First-principles data

Q: What does r2SCAN give for Heusler Co$_{2}$GaMn [Fm$\bar{3}$m, cubic]?
A: The density is 8.80 g/cm³, the energy above competing phases is 1 meV/atom, the cohesive energy is 4.10 eV/atom and the states at Fermi level is 0.60 per eV per atom.

Q: What does r²SCAN+rVV10 give for LuAg₃Sb₂ [P3̄m1] (nonmagnetic calculation)?
A: The density is 9.37 g/cm³, the cohesive energy is 3.59 eV/atom and the states at Fermi level is 0.037 per eV per atom.

Task: estimate the r2SCAN result for AlBaNiSi$_{2}$ [P4$_{2}$/mmc, tetragonal].
Answer: density 4.82 g/cm³, energy above competing phases 190 meV/atom, cohesive energy 4.28 eV/atom and states at Fermi level 0.38 per eV per atom

Task: estimate the r2SCAN result for Ge$_{2}$TaV [Immm, orthorhombic].
Answer: density 10.23 g/cm³, energy above competing phases 105 meV/atom, cohesive energy 5.35 eV/atom and states at Fermi level 0.48 per eV per atom

Q: What does r2SCAN give for N$_{2}$SrZr [P$\bar{6}$m2, hexagonal]?
A: The density is 5.96 g/cm³ and the cohesive energy is 5.59 eV/atom.

Q: What does r2SCAN give for MoSi$_{3}$ [Pmma, orthorhombic]?
A: The density is 4.90 g/cm³, the energy above competing phases is 164 meV/atom, the cohesive energy is 5.10 eV/atom and the states at Fermi level is 0.22 per eV per atom.

Task: estimate the r2SCAN result for N$_{2}$Ta [Pcca, orthorhombic].
Answer: density 11.67 g/cm³, energy above competing phases 872 meV/atom, cohesive energy 6.11 eV/atom and states at Fermi level 0.26 per eV per atom

Q: What does r²SCAN+rVV10 give for MgSb2SiTe6 [R-3m]?
A: The density is 5.91 g/cm³, the energy above competing phases is 108 meV/atom, the cohesive energy is 2.93 eV/atom and the states at Fermi level is 0.18 per eV per atom.

Task: estimate the r²SCAN+rVV10 result for BiC$_{2}$CuO$_{6}$ [P$\bar{1}$, triclinic].
Answer: density 5.02 g/cm³, energy above competing phases 114 meV/atom and cohesive energy 5.13 eV/atom

Q: What does r²SCAN+rVV10 give for wurtzite AlAs [P63mc] (no spin)?
A: The density is 3.72 g/cm³ and the cohesive energy is 4.00 eV/atom.
Experimentally, AlAs (F-43m) has a cohesive energy of 3.78 eV per atom (bulk 3D crystal). Experimentally, AlAs (zincblende, F-43m) has a density of 3.7 g/cm³ (298 K).

Task: estimate the r²SCAN+U result for YCoMnF₇ [Cc].
Answer: density 4.49 g/cm³ and energy above competing phases 38 meV/atom

Task: estimate the r2SCAN result for MnFe2IrB2 [I41md].
Answer: density 10.38 g/cm³, energy above competing phases 59 meV/atom, cohesive energy 5.63 eV/atom and states at Fermi level 0.37 per eV per atom

Q: What does r²SCAN+rVV10 give for Cr$_{2}$MgTe$_{4}$ [Fd$\bar{3}$m, cubic]?
A: The density is 5.48 g/cm³, the energy above competing phases is 16 meV/atom and the cohesive energy is 3.36 eV/atom.

Q: What does r2SCAN give for Cu$_{2}$SiY [Pmmn, orthorhombic]?
A: The density is 6.02 g/cm³, the energy above competing phases is 20 meV/atom, the cohesive energy is 4.68 eV/atom and the states at Fermi level is 0.34 per eV per atom.

Task: estimate the r²SCAN+U+rVV10 result for F$_{7}$TaTi [C222$_{1}$, orthorhombic].
Answer: density 4.96 g/cm³ and energy above competing phases 66 meV/atom

Task: estimate the r²SCAN+rVV10 result for Co$_{2}$FeRuS$_{5}$ [I$\bar{4}$, tetragonal].
Answer: density 5.15 g/cm³, energy above competing phases 93 meV/atom, cohesive energy 4.61 eV/atom and states at Fermi level 0.23 per eV per atom